Calculated properties

compound	space group	system	theory	remark	result
TiSn4S5Se5	-	sheet	LDA	-	calculated E_LUMO − E_HOMO 0.129 eV
(11-20)-oriented AuNi2PtSc4 surface	R-3m, rhombohedral	4.6 Å thick	HSE06	doubtful: it includes the strain energy of another functional's geometry	surface energy 1.23 J/m^2
(10-11)-oriented Al2Ni2Co surface	R-3m, rhombohedral	9.1 Å thick	r²SCAN+rVV10	-	magnetic moment 0.33 μB per atom
Ga5In3Se8	P3m1, trigonal	neutral selenium vacancy (site 8 of 8), 64-atom cell, μi = μi(pure element)	MACE-MPA-0+D3(BJ) (machine-learned potential)	-	formation energy 1.97 eV
Ni2Pd2GeSi	P4mm, tetragonal	gold atom occupying a nickel lattice site, substitution level 1/8	LDA	-	N(E) within ~0.4 eV of EF 0.308 states/eV per atom
(1 1 0)-oriented Ir8Nb surface	I4/mmm, tetragonal	11.6 Å thick	TM	-	N(E) within ~0.2 eV of EF 1.126 states/eV per atom
Mg2TaN3	C2/m	Mo substituting for Ta, 1 in 6	DD-RSH-CAM	doubtful	calculated widest band gap in the vicinity of the Fermi level 1.366 eV
Y2MnIr4Si3	P-4m2	La substituting for Y, 1 in 8	HSE06	not the ground state; doubtful: the cell isn't fully relaxed	N(E) within ~0.4 eV of EF 0.378 states/eV per atom; spin polarisation near the Fermi level -2.09 %; total spin moment ms of the cell 15.76 μB; largest atomic spin magnetic moment 4.078 μB
(1 0 1)-oriented ZnAg2Ca3 surface	P4/mmm, tetragonal	6.9 Å thick	LDA	-	electron work function 2.55 eV
(0 1 0)-oriented HgCu2SiSeTe3 surface	Cm, monoclinic	8.5 Å thick	PBEsol	doubtful: the cells may differ in a second way, such as a distortion that only some of them made, so their differences needn't come from the stated change	surface energy 0.45 J/m^2
Ag3TeS3	P21/m, monoclinic	neutral sulfur vacancy (site 1 of 3), 28-atom cell, μi = μi(pure element)	PBEsol	-	formation energy 0.67 eV
TiTa3Si4	Cmc21, orthorhombic	-	PET-OMAD-S (machine-learned potential)	-	volume 14.9 A^3/atom
Ni9In2Sn	P4/mmm	Zn substituting for Ni (site 1 of 4), 1 in 36	SOGGA	-	N(E) within ~0.4 eV of EF 1.167 states/eV per atom; total spin moment ms of the cell 0.004 μB; largest atomic spin magnetic moment 0.000 μB
(11-20)-oriented Zn5S2SeTe2 surface	R3m, rhombohedral	8.1 Å thick	r2SCAN	-	IP 5.75 eV
(0 0 1)-oriented Ni4CaSi2 surface	P42/mnm, tetragonal	9.0 Å thick	r2SCAN	-	electron work function 3.94 eV
Cu4PtTa	F-43m, cubic	nickel atom occupying a copper lattice site, 25% Ni substitution	r²SCAN+SOC	doubtful: the average over energy may be far from the value at the Fermi level itself, and can even change the other way	N(E) within ~0.4 eV of EF 0.468 states/eV per atom
Bi3Sb3Se4S2Te3	P1, triclinic	-	rev-vdW-DF2	-	average electron effective mass 0.13 m_e
Nb8W	I4/mmm	(110) surface, 6.9 Å film	HSE06	-	electron work function 4.71 eV
(0 1 0)-oriented B3NPAs surface	Cm, monoclinic	4.4 Å thick	r²SCAN+D4	-	IP 5.40 eV
ZnIr3W2	P4/mmm, tetragonal	neutral iridium vacancy (next to 4 Ir, 4 W and 4 Zn), supercell size: 24 atoms	r2SCAN	-	N(E) within ~0.4 eV of EF 0.477 states/eV per atom
CoPdO2 delafossite	-	lithium atom occupying a cobalt lattice site, substitution level 1/7	r²SCAN+rVV10	doubtful	total spin moment ms of the cell 1.023 μB
Zn2Cd3SSe4	Cm, monoclinic	neutral zinc vacancy (site 1 of 2), 30-atom cell, μi = μi(pure element)	LDA	doubtful: it includes the strain energy of another functional's geometry	formation energy 3.41 eV
(1 0 0)-oriented HgLi2SiSe4 surface	I-42m, tetragonal	8.6 Å thick	HSE06	-	calculated Eg (direct) 1.444 eV
Hg8SeS3Te4	C2, monoclinic	-	r2SCAN	-	calculated density 7.658 g/cm^3; average nearest-neighbor distance 2.656 Å; a-axis length 8.904 Å; b-axis length 12.53 Å; c-axis lattice parameter 8.904 Å; angle β between the conventional lattice vectors a and c 90.01 degrees
In2Ga2P3As	Cm	-	HSE06	-	calculated widest band gap in the vicinity of the Fermi level 1.309 eV; calculated E_LUMO − E_HOMO 1.309 eV
TaP	I41md, tetragonal	manganese atom occupying a tantalum lattice site, 5.56% Mn substitution	mBEEF	doubtful: the moment doesn't fit the electron count, so bands are partly filled on this k-mesh	total spin moment ms of the cell 2.765 μB; largest atomic spin magnetic moment 3.466 μB
PtGa2In6O8	Fm-3m, cubic	thallium atom occupying an indium lattice site, substitution level 1/12	HISS	-	calculated widest band gap in the vicinity of the Fermi level 1.882 eV; calculated E_LUMO − E_HOMO 1.882 eV
NbTa2Ge2	P4/mbm, tetragonal	-	PBEsol	-	formation enthalpy -0.39 eV/atom
(11-20)-oriented NiCo3Rh2 surface	P3m1, trigonal	7.7 Å thick	PBEsol	-	average nearest-neighbor distance 2.402 Å; slab thickness d between the centres of the outermost atoms 6.526 Å; separation of the closest pair of atoms 2.335 Å
NiTiHfSi2	I-4m2, tetragonal	-	PBEsol	-	K0 157 GPa
Zn5Mg3Se4Te4	Pm, monoclinic	iodine atom occupying a tellurium lattice site (site 3 of 4), substitution level 1/8	TM	-	calculated widest band gap in the vicinity of the Fermi level 1.349 eV; calculated E_LUMO − E_HOMO 0.000 eV
PtHf2Se4Te2	Cm, monoclinic	-	SCAN	-	calculated band gap 0.37 eV